Simulation summary

r²SCAN run on GeO in Imm2, #44, at p = 2 GPa finished: calculated minimum direct band gap = 2.415 eV
rev-vdW-DF2 run on InAuO2 in P63/mmc, #194 finished: density of states within about 0.2 eV of the Fermi energy = 0.185 states/eV per atom
DD-RSH-CAM run on wurtzite AlP in P63mc, at 1 GPa finished: calculated bandgap energy = 2.74 eV [observed: AlP (F-43m) at ambient pressure: band gap = 2.5 eV (0 K)]
vdW-DF-cx run on HfIr2Ga in I4/mmm, #139, (001) biaxial strain, ε = -2.4% finished: calculated bandgap energy = 0.00 eV
vdW-DF3-opt1 run on AlSiCN in P3m1, -1.5% biaxial strain in the (11-20) plane finished: strain-induced change in total energy = 7.155 meV per atom, average in-plane stress (σ_xx + σ_yy)/2 (tensile > 0) = -7.193 GPa
LDA run on CaO2 in C2/c finished: average volume per atom = 11.8 Å^3/atom
r²SCAN run on Cd5Hg2S6Se in Imm2, #44, under uniaxial strain of +1% in the [100] direction finished: average volume per atom = 26.1 Å^3/atom
HSE03 run on NbTaSi in I4/mmm, #139 finished: density of states within about 0.4 eV of the Fermi energy = 0.427 states/eV per atom